Calculated properties

Task: estimate the DD-RSH-CAM result for substitutional vanadium on the C site in 4H-SiC (at (0, 0, 0.19), Wyckoff 2a).
Answer: free-to-bound emission linewidth at room temperature (electron capture in charge state +2) 0.40 eV